Computed values

Within TM, FeHf2Si (space group Cmcm, No. 63) (remark: doubtful: it includes the strain energy of another functional's geometry) is found to have a ΔH_f of -0.65 eV atom⁻¹. AuNi2Pd4Co (space group P4mm, No. 99) was studied in MACE-MPA-0 (machine-learned potential), where its ΔH_f equals 0.02 eV atom⁻¹. AlInNb4C2 (space group P-6m2, No. 187) was studied in MS2 (remark: doubtful: it includes the strain energy of another functional's geometry), where its ΔH_f equals -0.54 eV atom⁻¹. AlGa5P2As4 (space group Pmm2, No. 25) was studied in PET-MAD-S 1.6 (machine-learned potential), where its ΔH_f equals -0.49 eV atom⁻¹. Within PET-MAD-S 1.6+D3(BJ) (machine-learned potential), C7H4I2Se (space group P2_1/m, No. 11) is found to have a ΔH_f of 0.19 eV atom⁻¹. Ni2TiZrGe4 (space group P4mm, No. 99) was studied in RPA@PBEsol (remark: doubtful: it includes the strain energy of another functional's geometry), where its ΔH_f equals -0.52 eV atom⁻¹. Within HSE06, TiZnGeO5 (space group C2/c, No. 15) is found to have a ΔH_f of -2.24 eV atom⁻¹. Within revTPSS, SnBr2 (space group Pnma, No. 62) (remark: doubtful: it includes the strain energy of another functional's geometry) is found to have a ΔH_f of -0.88 eV atom⁻¹. As measured, it has a formation enthalpy of -63.6 kcal/mol (single crystal, 298 K). Within HSE06, Ga2CuTi6 (space group P-62m, No. 189) is found to have a ΔH_f of -0.25 eV atom⁻¹. Cr2CdS4 thiospinel was studied in MACE-MPA-0 (machine-learned potential), where its ΔH_f equals -0.69 eV atom⁻¹. ZrAg2Cs2Se4 (space group P1, No. 1) was studied in r2SCAN, where its ΔH_f equals -1.07 eV atom⁻¹. Ga5As2Sb3 (space group R3m) was studied in vdW-DF-cx, where its ΔH_f equals -0.17 eV atom⁻¹. Within vdW-DF3-opt1, AlAuV2 (space group I4/mmm, No. 139) is found to have a ΔH_f of -0.26 eV atom⁻¹. Within LDA, Mo2TaHfGe2 (space group P4mm, No. 99) is found to have a ΔH_f of -0.33 eV atom⁻¹. Within MACE-MPA-0 (machine-learned potential), Ga3Rh2Ru (space group P4/mmm, No. 123) is found to have a ΔH_f of -0.60 eV atom⁻¹. Within r2SCAN, CoTa (space group Immm, No. 71) is found to have a ΔH_f of -0.09 eV atom⁻¹.